TaMoC2 [P-6m2, no. 187] was studied in MS2, where its average DOS within approximately ±0.4 eV of the Fermi level equals 0.513 states/eV per atom.
Within PBE, Cr substituting for V in rutile VO2 [P42/mnm] (1 in 8) (remark: doubtful) is found to have an average DOS within approximately ±0.4 eV of the Fermi level of 0.506 states/eV per atom, a spin polarization P close to the Fermi level of 84.50 %, a total magnetic moment per cell of 8.995 μB and a maximum site-projected spin moment of 2.485 μB.
Within LDA, substitutional zirconium on the titanium site (ZrTi) in beta-titanous chloride [P63/mcm, no. 193] (16.7% Zr) (remark: doubtful) is found to have an average DOS within approximately ±0.4 eV of the Fermi level of 0.464 states/eV per atom.
Within PBE+D3(BJ), a neutral nitrogen interstitial (N_i) in Ta3NbS8 [Pmm2, no. 25] (24-atom cell) (remark: doubtful) is found to have an average DOS within approximately ±0.4 eV of the Fermi level of 0.424 states/eV per atom.
Within SCAN, substitutional zirconium on the tantalum site (ZrTa) (12-fold site) in Ta3B4 [Immm, no. 71] (1 in 15) is found to have an average DOS within approximately ±0.4 eV of the Fermi level of 0.245 states/eV per atom.
Within r²SCAN+rVV10, palladium at a substitutional site (PdIr) in iridium (Ir) (1 in 27) is found to have an average DOS within approximately ±0.4 eV of the Fermi level of 0.931 states/eV per atom.
Within r2SCAN, substitutional iron on the copper site (FeCu) in Cu3Sn [P63/mmc, no. 194] (1 in 18) is found to have an average DOS within approximately ±0.4 eV of the Fermi level of 0.286 states/eV per atom, a spin polarization P close to the Fermi level of -13.10 %, a total magnetic moment per cell of 2.949 μB and a maximum site-projected spin moment of 2.744 μB.
NaCu4SO3 [P3m1, no. 156] was studied in SCAN, where its average DOS within approximately ±0.4 eV of the Fermi level equals 0.352 states/eV per atom.
Substitutional zirconium on the niobium site (ZrNb) in TaNbN2 [P-6m2, no. 187] (1 in 9) was studied in PBE (remark: doubtful), where its average DOS within approximately ±0.4 eV of the Fermi level equals 0.165 states/eV per atom.
Hf9Zr [P-6m2] was studied in PBEsol, where its average DOS within approximately ±0.4 eV of the Fermi level equals 0.908 states/eV per atom.
Si3C [P-4m2] (under +1.2% of biaxial strain in the (001) plane) was studied in PBEsol, where its average DOS within approximately ±0.4 eV of the Fermi level equals 0.142 states/eV per atom.
Within PBE+D3(BJ), alpha-SnO [P4/nmm] is found to have an average DOS within approximately ±0.4 eV of the Fermi level of 0.044 states/eV per atom.
Substitutional scandium on the hafnium site (ScHf) in HfZr [R-3m, no. 166] (6.25% Sc) was studied in PBE, where its average DOS within approximately ±0.4 eV of the Fermi level equals 1.493 states/eV per atom.
Fe9Co7 [Pm-3m] was studied in WC, where its average DOS within approximately ±0.4 eV of the Fermi level equals 0.624 states/eV per atom, its spin polarization P close to the Fermi level equals -39.79 % and its maximum site-projected spin moment equals 2.758 μB.
A neutral copper interstitial (Cu_i) in NbWTe4 [P-6m2, no. 187] (24-atom cell) was studied in rev-vdW-DF2 (remark: doubtful), where its average DOS within approximately ±0.4 eV of the Fermi level equals 0.372 states/eV per atom.
Substitutional iron on the nickel site (FeNi) (6-fold site) in LaNiZn [P31m, no. 157] (1 in 9) was studied in PBEsol, where its average DOS within approximately ±0.4 eV of the Fermi level equals 0.717 states/eV per atom, its spin polarization P close to the Fermi level equals -5.43 %, its total magnetic moment per cell equals 1.41 μB and its maximum site-projected spin moment equals 1.865 μB.